First-principles data

According to r2SCAN+rVV10, HgCdAsP₃ (space group C2, No. 5) has a bulk elastic modulus of 46 GPa.

According to r²SCAN, Fe₂CoRh (space group Pmma, No. 51) has a bulk elastic modulus of 202 GPa.

According to PBEsol, CsCl-type VTc has a bulk elastic modulus of 279 GPa.

According to r2SCAN+rVV10, ordered Sn₀.₅Ge₀.₅S (space group P2₁/m, No. 11) has a bulk elastic modulus of 31 GPa.

According to r²SCAN, Sn₄O₇ (space group P4₂/m, No. 84) has a bulk elastic modulus of 133 GPa.

According to r2SCAN+rVV10, TiSn₄S₆ (space group Cc, No. 9) has a bulk elastic modulus of 16 GPa.

At the r2SCAN+U level, MoO₂ (space group I4/m, No. 87) shows a bulk elastic modulus of 131 GPa.

According to r²SCAN, ZnGa₂ZrN₄ (space group P3m1, No. 156) has a bulk elastic modulus of 193 GPa.

According to r²SCAN, W3B4 (space group Immm) has a bulk elastic modulus of 353 GPa.

According to r2SCAN+rVV10, ordered FeSe₁.₅S₀.₅ (space group P2₁, No. 4) has a bulk elastic modulus of 136 GPa.

At the r²SCAN level, Na3Ba2N (space group P-3m1) shows a bulk elastic modulus of 12 GPa.

At the PBEsol level, CrRu₃B₈ (space group P6̄m2, No. 187) shows a bulk elastic modulus of 309 GPa.

According to r²SCAN, Ca2Zn3Al5 (space group Ibam) has a bulk elastic modulus of 66 GPa.

At the r²SCAN level, PbB₆ (space group Pm3̄m, No. 221) shows a bulk elastic modulus of 157 GPa.

At the r²SCAN level, Na₂BaO (space group P4/nmm, No. 129) shows a bulk elastic modulus of 18 GPa.

According to r2SCAN+rVV10, ScSbTe₃ (space group Pnma, No. 62) has a bulk elastic modulus of 28 GPa.

According to r²SCAN, MoRu3Os4 (space group P-6m2) has a bulk elastic modulus of 373 GPa.

At the r2SCAN+rVV10 level, V₂O₅ (space group C2/m, No. 12) shows a bulk elastic modulus of 59 GPa. Measurements on V2O5 (Pmmn) find a bulk modulus of 50 GPa.

At the r²SCAN level, PtGe₂O₆ (space group P3̄1m, No. 162) shows a bulk elastic modulus of 252 GPa.

According to PBEsol, MgPdSn (space group F4̄3m, No. 216) has a bulk elastic modulus of 87 GPa.

According to r²SCAN, LiTaW₃Si₈N₁₆ (space group R3m, No. 160) has a bulk elastic modulus of 118 GPa.

At the r2SCAN+rVV10 level, CaSb₂Te₄ (space group R3̄m, No. 166) shows a bulk elastic modulus of 32 GPa.

According to r²SCAN, CsZn₂Sb₂ (space group I4/mmm, No. 139) has a bulk elastic modulus of 28 GPa.

According to r²SCAN, Sr₂ZrO₄ (space group Pbca, No. 61) has a bulk elastic modulus of 125 GPa.

According to r²SCAN, Zr₆N₅ (space group C2/m, No. 12) has a bulk elastic modulus of 226 GPa.

At the r2SCAN+rVV10 level, RbKZn₃Te₄ (space group Ima2, No. 46) shows a bulk elastic modulus of 23 GPa.

At the r²SCAN level, BaGeSi (space group P21/m) shows a bulk elastic modulus of 33 GPa.

At the r²SCAN level, Li₄Ba₃As₄ (space group Immm, No. 71) shows a bulk elastic modulus of 39 GPa.

At the r2SCAN+U level, Pb₂TiO₆ (space group P4₂/mnm, No. 136) shows a bulk elastic modulus of 172 GPa.

At the r²SCAN level, Ti₃GeO (space group Cmcm, No. 63) shows a bulk elastic modulus of 176 GPa.

At the r²SCAN level, Ta₂MoO₆ (space group P4₂/mnm, No. 136) shows a bulk elastic modulus of 236 GPa.

At the r2SCAN+rVV10 level, Pt₂Sn₂TeS (space group P2₁, No. 4) shows a bulk elastic modulus of 115 GPa.